Q: What does DFT (PBEsol) give for HfZrSiO6 [P1]?
A: The ω_max(Γ) of the simulation cell is 1035 cm-1.

Q: What does SevenNet-0 (machine-learned potential) give for Ni3Sn2S2 [R-3m]?
A: The ω_max(Γ) of the simulation cell is 418.0 cm-1.

Q: What does DFT (PBEsol) give for tetragonal Th2O2SeS [No. 99]?
A: The ω_max(Γ) of the simulation cell is 501.2 cm-1 and the enthalpy of mixing ΔH_mix from the P4/nmm end members ThOSe and ThOS is 10.94 meV per atom.

Task: estimate the AM05 result for tetragonal ordered Zn0.5Cd0.5O [No. 115].
Answer: ω_max(Γ) of the simulation cell 521.8 cm-1 and enthalpy of mixing ΔH_mix from the F-43m end members ZnO and CdO 24.60 meV per atom

Task: estimate the DFT (PBE) result for cubic strontium titanium tin oxide (Sr2TiSnO6) [No. 225].
Answer: ω_max(Γ) of the simulation cell 792.0 cm-1

Q: What does PET-OMat-S+D3(BJ) (machine-learned potential) give for monoclinic Zr3Si2GeN8 [No. 5]?
A: The ω_max(Γ) of the simulation cell is 909.0 cm-1.

Q: What does DFT (PBE) give for monoclinic Si2GeO6 [No. 5]?
A: The ω_max(Γ) of the simulation cell is 1091 cm-1 and the enthalpy of mixing ΔH_mix from the P3221 end members SiO2 and GeO2 is 11.64 meV per atom.

Task: estimate the DFT (PBEsol) result for a nanosheet of W3Te4S2.
Answer: ω_max(Γ) of the simulation cell 377.4 cm-1

Task: estimate the SevenNet-0 (machine-learned potential) result for monoclinic Ga2ScPO7 [No. 8].
Answer: ω_max(Γ) of the simulation cell 1037 cm-1

Task: estimate the r2SCAN meta-GGA result for trigonal ordered In0.5Al0.5N [No. 156].
Answer: ω_max(Γ) of the simulation cell 723.5 cm-1

Q: What does DFT (PBEsol) give for tetragonal yttrium lutetium nickel antimonide (YLuNi2Sb2) [No. 115]?
A: The ω_max(Γ) of the simulation cell is 217.5 cm-1 and the enthalpy of mixing ΔH_mix from the F-43m end members LuNiSb and YNiSb is 2.53 meV per atom.

Task: estimate the DFT (PBEsol) result for tetragonal sodium lithium cadmium bromide (Na4Li2CdBr8) [No. 139].
Answer: ω_max(Γ) of the simulation cell 241.8 cm-1

Q: What does MACE-MPA-0 (machine-learned potential) give for tetragonal ordered PbTe0.5Se0.5 [No. 123]?
A: The ω_max(Γ) of the simulation cell is 82.27 cm-1.

Q: What does SevenNet-l3i5 (machine-learned potential) give for BaSr3Sn4O12 [Pmm2]?
A: The ω_max(Γ) of the simulation cell is 691.2 cm-1 and the enthalpy of mixing ΔH_mix from the Imma end members SrSnO3 and BaSnO3 is 8.118 meV per atom.

Q: What does PBEsol+D3(BJ) give for cubic ordered CdSe0.75S0.25 [No. 215]?
A: The ω_max(Γ) of the simulation cell is 272.4 cm-1 and the enthalpy of mixing ΔH_mix from the F-43m end members CdSe and CdS is 3.713 meV per atom.

Q: What does PET-OMat-S (machine-learned potential) give for Tl3InS4 [I422]?
A: The ω_max(Γ) of the simulation cell is 280.4 cm-1.